DFT results

wurtzite AlN in P63mc, Be on Al's site next to Zn on Al's site, charge -1, spin 1/2, about Cs symmetry, nucleus: N with 4 Al at 1.88 to 1.90 Å, 2.92 Å from the atom with the most spin, mean of 2 alike / r2SCAN on HSE06 geometries (remark: in a test radical the isotropic part was over 25% off the all-electron value) / a$_{iso}$(¹⁴N) 2.90 MHz / ¹⁴N anisotropic hyperfine constant b (A∥ = a + 2b) 1.88 MHz
β-Si$_{3}$N$_{4}$(0001) (NH$_{2}$: 6.0 nm⁻², NH: 6.0 nm⁻²), band of the symmetric Si-C stretch of CH3 bonded to Si (mixed with the symmetric Si-N stretch of NH bonded to two Si; 2 modes per cell) at the reacting site after the step N-H* + SiMe3(NMe2) → N-SiMe2(NMe2)* + CH4, 1.5 nm² per periodic cell / r2SCAN+rVV10 (remark: the product may have lower forms) / d$_{avg}$ of the bonds involved in the stretching mode 1.871 Å / Cartesian interatomic force constant along the bond 14.4 eV/Å² / relative contribution of the named vibration to the band 29 %
Nb$_{2}$N in P-31m, Sn impurity, chemical potentials bounded by the elemental phases or spontaneous vacancy formation, competing compounds not considered / optB86b-vdW on r2SCAN geometries (remark: not checked against measurements; a lower, disordered structure isn't counted; this route is in doubt) / equilibrium activation energy for diffusion by the interstitial mechanism, relative to its most stable site (Nb-rich limit) 5.71 eV / equilibrium activation energy for diffusion by the interstitial mechanism, relative to its most stable site (N-rich limit) 7.29 eV
glassy CaMgSi$_{2}$O$_{6}$, reaction Si-O + HF → Si-F + H-O of one molecule with one Si-O bond, one site chosen for a low-lying TS, bond length 1.6 Å, attacked Si neighbors: 4 O, leaving O neighbors: 1 Si + 2 Ca, angles to the bond: 94°, 134° / r2SCAN+rVV10 (remark: not checked against measurements; a learned potential made the glass; other bonds change too; the search is unsure in glasses with a metal) / reactant complex energy with respect to the isolated molecule and the empty glass -0.99 eV
Mo–N(CH$_{3}$)$_{2}$ bond scission in Mo(N(CH$_{3}$)$_{2}$)2* giving Mo(N(CH$_{3}$)$_{2}$)* + N(CH$_{3}$)$_{2}$* on Si-terminated Mo$_{5}$Si$_{3}$(110) / harmonic transition-state theory on optB88-vdW//rev-vdW-DF2 (remark: the same calculation in rev-vdW-DF2 missed its lab check on barriers) / log10 k$_{f}$(200 °C) in s⁻¹ 8.7 / log10 k$_{f}$(300 °C) in s⁻¹ 9.6 / log10 k$_{f}$(400 °C) in s⁻¹ 10.2 / base-10 logarithm of the per-site reverse rate constant in s⁻¹ at 300 °C and unit coverages 5.0
4H-SiC in P63mc, Mo on Si's site, 4H polytype, charge +1, spin 1/2, on the quasi-cubic site of Si, about Cs symmetry, nucleus: Mo with 4 C at 1.97 to 2.01 Å, part of the defect and with the most spin / PBEsol on HSE06 geometries (remark: a mean over unlike nuclei or directions) / spin density integrated over the atom's Voronoi cell 0.691 electrons
ZrO$_{2}$(-111) (monoclinic, clean surface), ordered monolayer of the phosphonic acid C11H23O3P (R-PO(OH)2 → RPO3H* + H*, R = undec-10-enyl, H* on a surface anion), 4.51 molecules/nm², 2 per cell / r2SCAN+rVV10 on rev-vdW-DF2 geometries (remark: this kind of calculation missed its lab check; such changes were mostly too negative; a proton has passed between the heads, so the equation gives their average form) / ΔΦ (vacuum level shift, no band bending) -0.71 eV
monoclinic HfO$_{2}$, calcium replacing hafnium neighboring an oxygen-site vacancy, lowest formation energy configuration for each q / DD-r2SCAN (remark: the supercell may bias an open shell's anisotropy; not checked against measurements) / lowest principal elastic dipole moment at charge -1 and E$_{F}$ = E$_{v}$ (positive sign: defect expands the lattice) 4.5 eV / elastic dipole tensor, middle principal component, q = -1, E$_{F}$ at VBM, positive if the defect expands the lattice 6.6 eV / P$_{1}$ in the -1 charge state for E$_{F}$ = E$_{v}$ (elastic dipole principal values ordered P$_{1}$ ≥ P$_{2}$ ≥ P$_{3}$, positive for dilatation of the crystal) 11.8 eV
SiMe2(NMe2)2 adsorbed on bare In0.5Ga0.5As(110), coverage 0.69 × 10¹⁴ cm⁻², molecular state / r2SCAN+rVV10 (remark: the alloy is an ordered stand-in) / shortest N-In bond length between adsorbate and surface 2.39 Å / largest Δd(Si-N) on adsorption 0.101 Å / largest Δd(C-N) on adsorption 0.033 Å / largest Δd(Si-C) on adsorption -0.015 Å
O vacancy close to the interface of a HfO$_{2}$/SiO$_{2}$ gate stack on Si$_{0.75}$Ge$_{0.25}$(001) biaxially strained to match Si, 2.6 Å into the amorphous SiO2 from interface 1, the upper (001) face of Si0.75Ge0.25 against SiO2, total charge 0, reaction: among the atoms of Si-Si + HF, a step that breaks F-H and forms Hf-O, O-Hf, Si-H and Si-F / r2SCAN+rVV10 + transition-state theory with a kT/h prefactor (remark: one path at one site in one model; a more direct path may be much lower; the reactants have a lower arrangement; not checked against measurements) / decadic logarithm of the forward rate constant in 1/s, corrected for zero-point energy, at 125 °C 5.7 / decadic logarithm of the forward rate constant in 1/s, corrected for zero-point energy, at 400 °C 8.9
amorphous InGaZn$_{4}$O$_{7}$ capped with amorphous Al$_{2}$O$_{3}$, Zn atom (bonded to 3 O at 1.89 to 1.96 Å; 2.5 Å from the defect's centre; 3.1 Å into the amorphous InGaZn4O7 from the interface) at an O vacancy (charge +2; 2.2 Å into the amorphous InGaZn4O7 from the interface) in a stack / HSE06 ΔSCF (remark: atoms' shifts narrowly missed their lab check; one small model of the interface) / Zn 2p BE shift vs. the same atom without the defect 1.48 eV
substitutional Cl at the O site in amorphous InGaZnO$_{4}$, E$_{F}$ = E$_{CBM}$, μ referenced to ½Cl$_{2}$ and ½O$_{2}$ / HSE06 (remark: a learned potential made the glass; not checked against measurements) / formation energy spread (1σ) over sites at charge +1 0.67 eV
the gas-phase oxidative addition MoHCp(CO)2 + Si2H6 → MoH(SiH3)2Cp(CO)2 / ωB97X-D3(BJ) / product-state d_Si–Si of the scissile bond after cleavage 2.95 Å / product-state Si–Si bond order from Mayer analysis (bond broken in the reaction) 0.14 / distance between the newly bonded Mo and Si atoms in the product 2.52 Å / Hirshfeld (stockholder) charge of molybdenum in the product 0.25 e
bilayer of GaSe-type Ga2SSe (Se-Ga-Ga-S from the bottom) on SnS2 in AbC CbbC stacking, sites labeled bottom to top, uppercase for anions and lowercase for cations, strained to the same lattice parameter / HSE06-D3(BJ) on r2SCAN+rVV10 geometries (remark: not checked against measurements; sensitive to the layer spacing, which this method didn't relax) / energy relative to AbC AccA stacking 107.04 meV per unit cell
t-HfO$_{2}$ (101) slab in vacuum (P42/nmc, 6 cation layers), Miller indices on a 3.6 × 3.6 × 5.2 Å lattice, 2 H$_{2}$O on both surfaces, 2 Y dopant(s) on Hf sites + 1 O vacancy per 45 Å², dopants in the central layers of the film / PBEsol on r2SCAN+rVV10 geometries (remark: not checked against measurements; the doped film is only metastable; sensitive to the arrangement of H; its sign can depend on which middle layer the dopants took) / vacuum-level shift on doping at the face where the level was initially higher minus that at the face where it was initially lower 0.79 eV
ZnO, iridium replacing zinc, charge +1, spin 1, about Cs symmetry, nucleus: Ir with 5 O at 2.01 to 2.14 Å, part of the defect and with the most spin / DD-PBE0 on HSE06 geometries / spin density integrated over the atom's Voronoi cell 1.412 electrons
dissociation of adsorbed Si$_{2}$H$_{6}$ into 2 adsorbed SiH$_{3}$ on Ru(10-15) at an O precoverage of 8.9 nm⁻², slab cell with a surface area of 1.35 nm² / harmonic transition-state theory on optB88-vdW//rev-vdW-DF2 (remark: the same calculation in rev-vdW-DF2 missed its lab check on clean surfaces' barriers; it may split as it lands; the layer rearranges into a higher form than its reference, and a lower one may exist; the search may have missed a lower arrangement of the layer) / log10 k$_{f}$(200 °C) in s⁻¹ 6.9 / log10 k$_{f}$(300 °C) in s⁻¹ 7.9 / log10 k$_{f}$(400 °C) in s⁻¹ 8.7
single Si adatom on uncoated RuAl(110) / rev-vdW-DF2 / nearest-neighbour distance to Ru at the preferred adsorption site 2.28 Å / vertical distance above the outermost atom of the clean surface, at the minimum-energy site 1.71 Å / Bader charge at the preferred adsorption site 0.38 e / adatom spin moment magnitude (Hirshfeld) at the preferred adsorption site 0.00 μ_B
Bi at the Σ9 (114)[1-10] symmetric tilt grain boundary in fcc Cu, one solute atom per 1.08 nm² / RPBE (remark: the same calculation in r2SCAN missed its lab check) / minimum segregation energy over all sites, relative to a substitutional site in bulk Cu (negative if bound) -0.84 eV
N on O's site with added F near the interface of amorphous SiO2 on amorphous InGaZnO4 (model 2), 3.5 Å into the amorphous InGaZnO4 from interface 1 / r2SCAN (remark: one site in one model; a metastable level in HSE06; the glass itself may hold the carrier; includes a wider rearrangement of the stack; an unsure charge correction; the same calculation in HSE06 missed its lab check) / +6/+5 trap level above the valence band edge of amorphous InGaZnO$_{4}$ 0.92 eV
breaking of the Si-N bond in a cluster model of SiCN, Si(CH$_{2}$SiH$_{3}$)(OH)$_{2}$-NHSiH$_{3}$, on reaction with H$_{2}$F$_{3}$⁻ in the aqueous phase, associative pathway, 3 additional explicit waters, etchant concentration 1 mol/L / r2SCAN-D4/SMD//B3LYP-D4 (remark: this method missed its lab check; in ωB97M-V/SMD it lies below a neighboring minimum, so is no barrier from that side) / Gibbs free energy change ΔG on going from the separated reactants to the second TS (Si–N scission) at 25 °C -5.4 kJ mol⁻¹
reactant complex of the gas-phase reaction MoCp2 + Si(OH)2(OSiH3)2 → MoH(OSi(OH)(OSiH3)2)Cp2, triplet; second reactant: a molecular model of a geminal silanol; surface modeled: silica / PW6B95-D3(BJ)//ωB97X-D3(BJ) (remark: not checked against measurements) / H(298 K) − ΣH(free reactants, 298 K) -43.8 kJ mol⁻¹
α-cristobalite SiO2(101) with 4.9 single silanols per nm², band of the Si-O stretch of OH bonded to Si (mixed with the motion of the slab's own bonds; bend of OH bonded to Si; the lower in wavenumber of 2 such; one mode per cell) at the reacting site before the step Zn-O-H* + Hf(NMe2)4 → Zn-O-Hf(NMe2)3* + HNMe2 (earlier: ZnMe2 binds at O-H and loses Me as CH4, then H2O replaces the grafted group's Me with OH, releasing CH4), 1.6 nm² cell / PBEsol / d$_{avg}$ of the bonds involved in the stretching mode 1.638 Å
Si in Fd-3m, V on Si's site at the Frank partial of vacancy type, Burgers vector 1/3⟨111⟩, line along ⟨110⟩, fault plane (111), core structure: 5/7 ring, with every atom fourfold, one defect per 15.4 Å of line / r2SCAN / d$_{min}$(V–X) in bulk, X = any neighboring atom, charge state -1 2.43 Å / Löwdin charge of V in the bulk, charge state -1 0.72 e / Hirshfeld magnetic moment of V in the bulk in charge state -1 1.90 μ_B
LiNbO3-type LiTaO$_{3}$, platinum interstitial defect, μ$_{i}$ = μ$_{i}$(pure element) for every species / HSE06 (remark: a lower state may be missing; an unsure finite-size correction; the guest may have taken a host atom's site; a hybrid suits this metal reservoir poorly; not checked against measurements) / defect formation energy of the +6 charge state for E$_{F}$ at the valence band edge -9.15 eV
amorphous Ga-Zn oxide (Ga:Zn = 2:1), nearest metal to an H on metal at an O vacancy holding two H (charge +2) / LAK on r2SCAN geometries (remark: such values missed their lab check; a learned potential made the glass; most sites include a lasting rearrangement of the glass) / average magnitude of C_Q(⁷¹Ga) over 7 such Ga sites 17.9 MHz / smallest magnitude of the ⁷¹Ga quadrupole coupling constant C_Q over 7 sites where the metal is Ga 9.8 MHz / upper end of the range of unsigned ⁷¹Ga quadrupole couplings C_Q at 7 such gallium sites 25.1 MHz / standard deviation (1σ) of the magnitude of the ⁷¹Ga quadrupolar coupling constant C_Q over 7 sites where that atom is Ga 6.5 MHz / average absolute C_Q of ⁷¹Ga, 4 sites with 3 O and 1 H neighbours 19.4 MHz / average absolute C_Q of ⁷¹Ga, 3 sites with 4 O and 1 H neighbours 16.0 MHz
bismuth-doped GaSb (F-43m) with a dopant concentration of 5.5×10²⁰ atoms/cm³ (3.12% of the antimony replaced), ordered neutral dopants, r2SCAN+rVV10 lattice parameters of the pristine host, spin-orbit coupling neglected / r2SCAN (remark: not checked against measurements) / undoped-host L-valley offset E$_{L}$ − E$_{c}$ 0.194 eV / L-valley energy relative to the conduction band edge (doped minus undoped) 0.017 eV / energy above the CBM of the electron valley 0.81 of the way from the zone center to X, without doping 0.557 eV / doping-induced shift of the conduction band valley at 0.81 of the way from Γ to X relative to the band edge 0.033 eV
a shorted capacitor of wurtzite Al0.67Sc0.33N (0001) between Mo(110) electrodes, 8 cation planes thick, ordered alloy with zigzag chains of the rarer cation, bcc Mo strained to fit the film, single domain, with Mg in place of all the outermost cations at its top interface, polarized away from the top interface / LDA on r2SCAN+rVV10 geometries (remark: the same calculation in HSE06 missed its lab check) / electron injection barrier at the electrode from which the polarization points away 1.29 eV / electron injection barrier at the electrode to which the polarization points 1.00 eV / E$_{F}$ − E$_{V}$ at the interface that the polarisation points away from 1.36 eV / hole injection barrier at the electrode to which the polarization points 1.66 eV
Ta in Im-3m, iron interstitial defect / optB86b-vdW on r2SCAN geometries (remark: not checked against measurements) / solution energy of Fe relative to bulk Fe 2.74 eV
clean InAs(001) with the β2(2×4) reconstruction, reaction SiH4(g) → SiH3* + H* (dissociative adsorption) at the two atoms of one dimer (bare As and bare As), top-layer dimer, 2.96 nm² cell / r2SCAN+rVV10 (remark: not checked against measurements) / ΔE$_{ads}$ before reaction (negative if bound) -0.33 eV / ΔE$_{rxn}$ from the separated reactants to the product 0.20 eV
the gas-phase addition WOF4 + Si2H6 → W(SiH3O)(SiH3)F4 / transition-state theory with Eckart tunneling on PW6B95-D3(BJ)//ωB97X-D3(BJ) (ωB97X-V for some structures) (remark: not checked against measurements; may be far slower at low pressure) / base-10 logarithm of the limiting high-pressure rate constant k$_{∞}$ in cm³ molecule⁻¹ s⁻¹ at 100 °C -35.4 / base-10 logarithm of the limiting high-pressure rate constant k$_{∞}$ in cm³ molecule⁻¹ s⁻¹ at 200 °C -31.0 / base-10 logarithm of the limiting high-pressure rate constant k$_{∞}$ in cm³ molecule⁻¹ s⁻¹ at 300 °C -28.0 / base-10 logarithm of the limiting high-pressure rate constant k$_{∞}$ in cm³ molecule⁻¹ s⁻¹ at 400 °C -25.9
MgO, gallium replacing magnesium neighboring scandium replacing magnesium, charge 0, atom: Ga with 6 O at 2.13 to 2.47 Å, part of the defect / HSE06 ΔSCF on r2SCAN geometries (remark: such values missed their lab check, which had only other elements) / ΔE$_{B}$(Ga 2p) relative to Ga_Mg (q = +1) -2.18 eV